Formula & Case & Functional & Remark & E_b (>0 bound) vs. interstitial F at 6.0 Å in a-HfO₂, E_F = E_VBM(Si) [eV] & E_b,F (positive if bound) w.r.t. interstitial F 6.0 Å into amorphous HfO₂ at mid-gap E_F of Si [eV] \\
\hline
an O vacancy with added F near the interface of HfO2 on Si(001) & 1.1 Å into the amorphous HfO2 from interface 1, the upper (001) face of Si against HfO2 & r2SCAN meta-GGA & one site in one model; not checked against measurements & 1.92 & 1.16 \\